Simulation summary

A substitutional tungsten impurity at the molybdenum site (W_Mo) in ZrMoS4 in #187 (site fraction 1/4) was studied in rev-vdW-DF2, where its cell parameter a equals 3.355 Å, its cell length c equals 12.25 Å, its average of the 6 shortest interatomic distances from the doping site equals 2.450 Å and its relative change in mean atomic volume equals 0.048 %. A substitutional antimony impurity at the tellurium site (Sb_Te) in ordered SnSSe0.5Te0.5 in #156 (site fraction 1/4) was studied in DFT (LDA), where its density of states within about 0.4 eV of the Fermi energy equals 0.252 states/eV per atom. Within DFT-PBEsol, ScVMnCo in #99 (remark: doubtful) is found to have a density of states within about 0.2 eV of the Fermi energy of 0.436 states/eV per atom and a Fermi-surface average of vF of 2.345 10⁵ m/s. Within PBE0@PBE, the (100) OsSnS surface in #31 (d_slab = 6.1 Å) (remark: doubtful: the step to a band edge, which was taken from another method's bands, may not hold here) is found to have an E_vac − E_VBM of 5.10 eV. A substitutional phosphorus impurity at the oxygen site (P_O) (site 1 of 3) in MgSc2GeO6 in #14 (site fraction 1/24) was studied in r²SCAN+D3(BJ), where its net μ_spin per cell equals 1 Bohr magnetons and its highest spin moment of any atom equals 0.328 Bohr magnetons. Within DFT-PBEsol, the (11-20) Ba2Ag2CS surface in #187 (d_slab = 6.4 Å) is found to have an E_surf of 0.59 J/m2. Within DFT-PBE, CoPd in #123 is found to have a cell volume per atom of 13.4 Å3/atom. Within DFT (LDA), Li2CrO3 in #9 is found to have a density of states within about 0.4 eV of the Fermi energy of 0.372 states/eV per atom, a spin polarization around the Fermi energy of 98.14 % and a highest spin moment of any atom of 1.912 Bohr magnetons. Cd substituting for Sc (site 1 of 2) in Sc2InAlN4 in I-4m2 (1 in 8) was studied in DFT-HSE06 (remark: doubtful), where its calculated maximum gap around the Fermi energy equals 2.443 eV and its net μ_spin per cell equals 1 Bohr magnetons. Within DFT-PBEsol, InGa2ScN4 in P3m1 is found to have a ΔEf of -0.65 eV atom⁻¹. Within DFT (LDA), B32 LiAl is found to have a density of states within about 0.4 eV of the Fermi energy of 0.167 states/eV per atom. Within DFT-r2SCAN, Pt3Al in #127 (remark: doubtful: the average over energy may be far from the value at the Fermi level itself, and can even change the other way) is found to have a density of states within about 0.4 eV of the Fermi energy of 0.499 states/eV per atom. Within DFT-PBE, a sheet of Ga6Te5S (remark: doubtful) is found to have an E_vac − E_CBM of 3.92 eV. A neutral Hf-on-Ge antisite in HfTiGe2O8 in Immm (36-atom cell) was studied in DFT-r2SCAN, where its average outward displacement of the defect's nearest neighbors equals 0.134 Å and its maximum displacement of a host atom from its unrelaxed position equals 0.175 Å. A substitutional silicon impurity at the arsenic site (Si_As) in Ca4BiAs in #107 (site fraction 1/5) was studied in DFT-PBEsol, where its cell parameter a equals 4.645 Å, its cell length c equals 16.34 Å, its average of the 9 shortest interatomic distances from the doping site equals 3.151 Å and its relative change in mean atomic volume equals -0.072 %. Within DFT-PBEsol, the (11-20) La2Ni2I surface in #187 (d_slab = 6.1 Å) is found to have a vacuum work function of 3.18 eV. the (0001) β-Sn3N4 surface (d_slab = 3.5 Å) was studied in PBE+D3(BJ), where its E_vac − E_CBM equals 4.73 eV. A substitutional yttrium impurity at the barium site (Y_Ba) in cubic BaSnO3 (site fraction 1/7) was studied in vdW-DF-C09 (remark: doubtful: it includes the strain energy of another functional's geometry), where its ΔE_sub equals -0.27 eV. GeTiO4 in #149 was studied in WC (remark: doubtful: it includes the strain energy of another functional's geometry), where its ΔEf equals -2.27 eV atom⁻¹. Within DFT (LDA), L12 FeCu3 in #221 (remark: not the ground state; doubtful) is found to have a density of states within about 0.4 eV of the Fermi energy of 1.168 states/eV per atom and a spin polarization around the Fermi energy of -79.26 %. Within rev-vdW-DF2, ordered SnS1.5Te0.5 in #156 is found to have a density of states within about 0.4 eV of the Fermi energy of 0.260 states/eV per atom. TiNbC2 in #123 was studied in DFT-PBEsol, where its cell volume per atom equals 10.5 Å3/atom. In2CS in #156 was studied in MACE-MPA-0 (machine-learned potential), where its bulk modulus B equals 41 GPa. the (10-10) ordered Hf0.5Zr0.5C surface in #166 (d_slab = 3.8 Å) was studied in DFT-PBE (remark: doubtful: it includes the strain energy of another functional's geometry), where its E_surf equals 2.83 J/m2.